{"compound": "Sc3PtCu2", "space_group": "P4/mmm", "method": "MACE-MPA-0 (machine-learned potential)", "shear modulus (Hill average) [GPa]": 44.58, "Young's modulus (Hill average) [GPa]": 115.6, "elastic constant C11 [GPa]": 140.8, "elastic constant C12 [GPa]": 72.13, "elastic constant C13 [GPa]": 67.71, "elastic constant C33 [GPa]": 157.4}
{"compound": "Ni2Ag3", "space_group": "I4/mmm", "method": "EAM (force field)", "shear modulus (Hill average) [GPa]": 34.04, "Young's modulus (Hill average) [GPa]": 92.41, "Poisson's ratio (Hill average)": 0.357, "longitudinal speed of sound in a polycrystal [km/s]": 3.962, "transverse speed of sound in a polycrystal [km/s]": 1.867, "elastic Debye temperature [K]": 253.7}
{"compound": "CsMg2Ca2As3", "space_group": "Pmmm", "method": "PET-MAD-S 1.6 (machine-learned potential)", "shear modulus (Hill average) [GPa]": 12.29, "Young's modulus (Hill average) [GPa]": 31.48, "Poisson's ratio (Hill average)": 0.281, "longitudinal speed of sound in a polycrystal [km/s]": 3.547, "transverse speed of sound in a polycrystal [km/s]": 1.959, "elastic Debye temperature [K]": 205.7}
{"compound": "Hf2TaGe6", "space_group": "C222", "method": "MACE-MPA-0 (machine-learned potential)", "shear modulus (Hill average) [GPa]": 90.01, "Young's modulus (Hill average) [GPa]": 224.4, "Poisson's ratio (Hill average)": 0.247, "longitudinal speed of sound in a polycrystal [km/s]": 5.059, "transverse speed of sound in a polycrystal [km/s]": 2.933, "elastic Debye temperature [K]": 375.6}
{"compound": "TiMnRhGe", "space_group": "F-43m", "method": "BLYP", "shear modulus (Hill average) [GPa]": 65.09, "Young's modulus (Hill average) [GPa]": 172.0, "elastic constant C11 [GPa]": 269.7, "elastic constant C12 [GPa]": 105.9, "elastic constant C44 [GPa]": 55.78, "Poisson's ratio (Hill average)": 0.321}
{"compound": "BaPb2Te2Se", "space_group": "Immm", "method": "r2SCAN meta-GGA", "shear modulus (Hill average) [GPa]": 17.32, "Young's modulus (Hill average) [GPa]": 45.43, "Poisson's ratio (Hill average)": 0.311, "longitudinal speed of sound in a polycrystal [km/s]": 3.035, "transverse speed of sound in a polycrystal [km/s]": 1.588}
{"compound": "Pt5Ge", "space_group": "C2/m", "method": "PET-MAD-S 1.6 (machine-learned potential)", "shear modulus (Hill average) [GPa]": 31.72, "Young's modulus (Hill average) [GPa]": 90.62, "Poisson's ratio (Hill average)": 0.429, "longitudinal speed of sound in a polycrystal [km/s]": 3.678, "transverse speed of sound in a polycrystal [km/s]": 1.300, "elastic Debye temperature [K]": 176.6}
{"compound": "AgPbTeF", "space_group": "P4/nmm", "method": "r2SCAN meta-GGA", "shear modulus (Hill average) [GPa]": 19.76, "Young's modulus (Hill average) [GPa]": 53.09, "elastic constant C11 [GPa]": 92.62, "elastic constant C12 [GPa]": 40.47, "elastic constant C13 [GPa]": 45.03}
{"compound": "Cd5MnPt6", "space_group": "Immm", "method": "SevenNet-0 (machine-learned potential)", "shear modulus (Hill average) [GPa]": 27.13, "Young's modulus (Hill average) [GPa]": 76.78, "Poisson's ratio (Hill average)": 0.415, "longitudinal speed of sound in a polycrystal [km/s]": 3.586, "transverse speed of sound in a polycrystal [km/s]": 1.368, "elastic Debye temperature [K]": 179.4}
{"compound": "Mn5Co3PtNi", "space_group": "P4mm", "method": "MACE-MPA-0 (machine-learned potential)", "shear modulus (Hill average) [GPa]": 82.65, "Young's modulus (Hill average) [GPa]": 214.1, "elastic constant C11 [GPa]": 230.8, "elastic constant C12 [GPa]": 132.4, "elastic constant C13 [GPa]": 152.8, "elastic constant C33 [GPa]": 235.9}
{"compound": "Pd5CuSn4", "space_group": "P4/mmm", "method": "PET-OMat-S (machine-learned potential)", "shear modulus (Hill average) [GPa]": 8.11, "Young's modulus (Hill average) [GPa]": 23.72, "elastic constant C11 [GPa]": 114.1, "elastic constant C12 [GPa]": 103.0, "elastic constant C13 [GPa]": 95.63, "elastic constant C33 [GPa]": 120.8}
{"compound": "In3As2Sb", "space_group": "P-3m1", "method": "PET-OMat-S (machine-learned potential)", "shear modulus (Hill average) [GPa]": 15.85, "Young's modulus (Hill average) [GPa]": 43.15, "elastic constant C11 [GPa]": 74.54, "elastic constant C12 [GPa]": 37.59, "elastic constant C13 [GPa]": 41.87, "elastic constant C33 [GPa]": 74.80}
{"compound": "Sc4AuAg2In", "space_group": "R-3m", "method": "PET-OMAD-S (machine-learned potential)", "shear modulus (Hill average) [GPa]": 32.32, "Young's modulus (Hill average) [GPa]": 86.44, "elastic constant C11 [GPa]": 141.8, "elastic constant C12 [GPa]": 71.29, "elastic constant C13 [GPa]": 51.89, "elastic constant C33 [GPa]": 162.8}
{"compound": "In3B2Sb5", "space_group": "I-4m2", "method": "PET-OMat-S (machine-learned potential)", "shear modulus (Hill average) [GPa]": 23.28, "Young's modulus (Hill average) [GPa]": 60.83, "elastic constant C11 [GPa]": 82.78, "elastic constant C12 [GPa]": 30.38, "elastic constant C13 [GPa]": 41.63, "elastic constant C33 [GPa]": 78.56}
{"compound": "TiTa2VC3", "space_group": "R3m", "method": "PET-OMat-S (machine-learned potential)", "shear modulus (Hill average) [GPa]": 97.08, "Young's modulus (Hill average) [GPa]": 254.4, "elastic constant C11 [GPa]": 445.8, "elastic constant C12 [GPa]": 137.2, "elastic constant C13 [GPa]": 119.9, "elastic constant C33 [GPa]": 376.6}
{"compound": "CuAg5", "space_group": "Cmmm", "method": "EAM (force field)", "shear modulus (Hill average) [GPa]": 35.41, "Young's modulus (Hill average) [GPa]": 96.31, "Poisson's ratio (Hill average)": 0.360, "longitudinal speed of sound in a polycrystal [km/s]": 3.985, "transverse speed of sound in a polycrystal [km/s]": 1.864, "elastic Debye temperature [K]": 246.1}
{"compound": "Co3Pt", "space_group": "I4/mmm", "method": "MEAM (force field)", "shear modulus (Hill average) [GPa]": 79.08, "Young's modulus (Hill average) [GPa]": 211.0, "elastic constant C11 [GPa]": 292.1, "elastic constant C12 [GPa]": 179.5, "elastic constant C13 [GPa]": 172.4, "elastic constant C33 [GPa]": 278.2}
{"compound": "ZnTiPt6", "space_group": "P4/mmm", "method": "PET-MAD-S 1.6 (machine-learned potential)", "shear modulus (Hill average) [GPa]": 81.82, "Young's modulus (Hill average) [GPa]": 214.9, "elastic constant C11 [GPa]": 279.0, "elastic constant C12 [GPa]": 145.8, "elastic constant C13 [GPa]": 148.7, "elastic constant C33 [GPa]": 282.3}
{"compound": "CsAuHgSe2", "space_group": "Cmme", "system": "in the unit cell of CsAuHgS2", "method": "DFT (PBEsol)", "shear modulus (Hill average) [GPa]": 8.64, "Young's modulus (Hill average) [GPa]": 23.65, "Poisson's ratio (Hill average)": 0.368, "longitudinal speed of sound in a polycrystal [km/s]": 2.260, "transverse speed of sound in a polycrystal [km/s]": 1.033}
{"compound": "LuInO3", "space_group": "R3c", "method": "DFT (PBEsol)", "shear modulus (Hill average) [GPa]": 61.82, "Young's modulus (Hill average) [GPa]": 164.3, "elastic constant C11 [GPa]": 270.8, "elastic constant C12 [GPa]": 147.0, "elastic constant C13 [GPa]": 110.3, "elastic constant C33 [GPa]": 197.6}
{"compound": "HfZrPtS3Se3", "space_group": "Cm", "method": "PET-OMAD-S+D3(BJ) (machine-learned potential)", "shear modulus (Hill average) [GPa]": 30.59, "Young's modulus (Hill average) [GPa]": 76.32, "Poisson's ratio (Hill average)": 0.248}
{"compound": "CsBe2I5", "space_group": "C2", "method": "r2SCAN meta-GGA", "shear modulus (Hill average) [GPa]": 6.27, "Young's modulus (Hill average) [GPa]": 15.56, "Poisson's ratio (Hill average)": 0.242, "longitudinal speed of sound in a polycrystal [km/s]": 2.096, "transverse speed of sound in a polycrystal [km/s]": 1.223}
{"compound": "CuGa3As2Se2", "space_group": "P-4m2", "method": "MACE-MPA-0 (machine-learned potential)", "shear modulus (Hill average) [GPa]": 28.56, "Young's modulus (Hill average) [GPa]": 73.93, "elastic constant C11 [GPa]": 108.5, "elastic constant C12 [GPa]": 26.16, "elastic constant C13 [GPa]": 47.97, "elastic constant C33 [GPa]": 78.34}
{"compound": "Mn2AlAu", "space_group": "P4/mmm", "method": "PET-OMat-S (machine-learned potential)", "shear modulus (Hill average) [GPa]": 58.08, "Young's modulus (Hill average) [GPa]": 151.6, "elastic constant C11 [GPa]": 180.3, "elastic constant C12 [GPa]": 106.8, "elastic constant C13 [GPa]": 98.03, "elastic constant C33 [GPa]": 204.0}